crystal  space group  method  remark  formation energy from the elements [eV/atom]
SnPt₂STe₂Se₃  Cm, No. 8  optB88-vdW  doubtful: it includes the strain energy of another functional's geometry  -0.30
SrRh₂Ga₂  Fddd, No. 70  PET-OMat-S (machine-learned potential)  -  -0.68
SrSn₅  Immm, No. 71  DFT (r2SCAN)  -  -0.24
FePd₂Cu  I4/mmm, No. 139  hybrid DFT (HSE06)  doubtful: it includes the strain energy of another functional's geometry  -0.33
La₂TiZnBiAsO₂  I2₁2₁2₁, No. 24  SevenNet-l3i5 (machine-learned potential)  -  -1.77
CoCu₅Sn₆  R3̄, No. 148  rVV10  doubtful: it includes the strain energy of another functional's geometry  0.01
SrPd₂GaSn  P4/nmm, No. 129  DFT-PBEsol  -  -0.72
ordered Hf₀.₅Zr₀.₅Ir₂  F4̄3m, No. 216  r²SCAN+D3(BJ)  -  -0.72